Simulation summary

monoclinic SnPb₂MgSe₄ in C2/m, under 3 GPa by DFT-r2SCAN -> computed bandgap energy 0.41 eV